| crystal | system | theory | remark | ZPE-corrected barrier minus uncorrected barrier [eV] | rate prefactor ν at 300 °C [s⁻¹] |
|---|---|---|---|---|---|
| migration of the B atom from a deeper site toward the Si-terminated (10-12) surface of NbSi₂ | 1.0 at./nm² of B, subsurface-to-surface migration between the most stable sites, starting depth up to 2.15 Å | rev-vdW-DF2 | not checked against measurements; the highest saddle may be that of a move along the surface | -0.03 | 8.3e+12 |